* tetragonal zirconia (ZrO2) (space group I41/amd), in the TiO2 lattice: PBE0 computed band gap E_g 6.45 eV [expt.: unstrained ZrO2 (phase not stated): band gap 5.8 eV]